PET-MAD-S 1.6+D3(BJ) (machine-learned potential) run on SbSeCl [C2/m, #12] finished: atomic volume = 27.3 A^3/atom
r2SCAN+SOC run on intermetallic MoPt5 [P-62m, #189] finished: density of states within about 0.4 eV of the Fermi energy = 0.965 states/eV per atom
PET-OMAD-S (machine-learned potential) run on Ru6GaGe [P-6m2] (remark: doubtful: the cell and its end members may not have kept one structure) finished: excess enthalpy over a mechanical mixture of P63/mmc Ru3Ge and P63/mmc Ru3Ga = 0.717 meV per atom
HSE run on Ni6SbTe2 [I4mm, #107] finished: density of states within about 0.4 eV of the Fermi energy = 0.412 states/eV per atom
GGA-PBEsol run on ZnCdHg3S2Te3 [Pm, #6] finished: excess enthalpy over a mechanical mixture of R3m Cd2Hg3S2Te3 and R3m Zn2Hg3S2Te3 = -1.551 meV per atom
r²SCAN run on hafnium tin oxide (HfSnO4) [I4_1/amd, #141] finished: atomic volume = 12.9 A^3/atom
r²SCAN run on FeCo4Ni4 [I4/mmm] finished: lattice constant a = 7.390 Å, c = 3.542 Å
r2SCAN+SOC run on intermetallic SrMgCu2 [P6_3/mmc, #194], neutral point defect Cu_Mg, 32-atom cell, from the pure elements finished: defect formation energy = 0.14 eV
GGA-PBEsol run on zirconium cobalt carbide (ZrCoC) [P-62m, #189], (10-10) slab, 15.4 Å film finished: electron work function = 3.10 eV
r²SCAN run on barium platinum silicide (BaPt4Si4) [I4/m, #87], (100) slab, 8.4 Å film finished: average nearest-neighbor distance = 2.460 Å, vertical distance between the film's topmost and bottommost nuclei = 6.996 Å, shortest nearest-neighbor distance = 2.334 Å
HSE run on cadmium zinc telluride (Cd7ZnTe8) [P3m1, #156], point defect As_Te (site 3 of 8), 1 in 24 (remark: doubtful: it includes the strain energy of another functional's geometry) finished: substitution energy = 1.93 eV
r²SCAN run on Ca3CuN2O [P4/mmm], (110) surface, 9.8 Å film finished: density of states within about 0.2 eV of the Fermi energy = 0.600 states/eV per atom
PET-MAD-S 1.6 (machine-learned potential) run on intermetallic Nb2W8Mo [C2/m, #12] finished: polycrystalline shear modulus in the Voigt-Reuss-Hill approximation = 103.7 GPa, Young's modulus E in the Hill approximation = 266.1 GPa, Poisson's ratio (Hill) = 0.283, longitudinal sound speed in the polycrystalline material = 4.595 km s⁻¹, shear sound speed (polycrystalline) = 2.527 km s⁻¹, Debye temperature ΘD from the average sound velocity = 330.8 K
HSE run on Zn2SiO4-II, point defect Fe_Zn, 1 in 12 finished: computed largest energy gap near the Fermi level = 2.296 eV, computed E_LUMO − E_HOMO = 2.296 eV, total spin moment per cell = 4 μ_B, largest atomic spin magnetic moment = 3.496 μ_B [lab value: undoped Zn2SiO4 (willemite, R-3): band gap = 5.4 eV]
GGA-PBEsol run on intermetallic CrIr2, (001) surface slab, about 8 Å thick ({0001} on the underlying hexagonal axes) finished: lattice constant a = 2.681 Å, length of lattice vector b = 13.86 Å, average nearest-neighbor distance = 2.540 Å, thickness t measured between outermost atomic centres = 6.382 Å
MACE-MPA-0 (machine-learned potential) run on MgHgPb2S2Se2 [P2/m, #10] (remark: doubtful: the cell and its end members may not have kept one structure) finished: excess enthalpy over a mechanical mixture of P2/m MgPbSSe and P2/m HgPbSSe = 29.00 meV per atom
r²SCAN run on LaBiAl2O6 [Imm2], P substituting for O (site 2 of 3), 4.17% P finished: lattice constant a = 5.410 Å, length of lattice vector b = 7.758 Å, c = 5.433 Å, average of the 2 shortest interatomic distances from the doping site = 2.253 Å, lattice volume change on a per-atom basis = 3.674 %
r²SCAN run on Hf4CN3 [C2/m], neutral Hf vacancy (site 4 of 4), 48-atom cell, from the pure elements finished: defect formation energy = 5.01 eV
r²SCAN run on RbScPo2 [R-3m, #166] finished: second-order elastic constant C44 = 18.75 GPa, Poisson's ratio (Hill) = 0.250, longitudinal sound speed in the polycrystalline material = 2.885 km s⁻¹, shear sound speed (polycrystalline) = 1.666 km s⁻¹, Debye temperature ΘD from the average sound velocity = 165.3 K
r²SCAN run on Sc5RuAu4 [P4/mmm], (101) surface, 12.9 Å film finished: average nearest-neighbor distance = 2.782 Å, vertical distance between the film's topmost and bottommost nuclei = 12.41 Å, shortest nearest-neighbor distance = 2.523 Å
PET-OMat-S (machine-learned potential) run on Cd2Zn2SeTe3 [P3m1, #156], point defect Sb_Te (site 2 of 3), 1 in 12 finished: substitution energy = 1.38 eV
r²SCAN run on titanium vanadium tungsten nitride (TiV2WN2) [Imm2, #44], (010) slab, 8.4 Å film finished: surface energy γ = 2.13 J/m²
r²SCAN run on barium strontium gold oxide (BaSr2Au3O6) [C2/m, #12] finished: ρ = 6.607 g cm⁻³, average nearest-neighbor distance = 2.075 Å, lattice constant a = 6.949 Å, length of lattice vector b = 12.03 Å, c = 6.442 Å, ∠(a, c) of the conventional cell = 111.1 deg
r2SCAN+D3(BJ)-ATM run on intermetallic Zr2Sn [P6_3/mmc, #194] (remark: doubtful) finished: density of states within about 0.2 eV of the Fermi energy = 0.286 states/eV per atom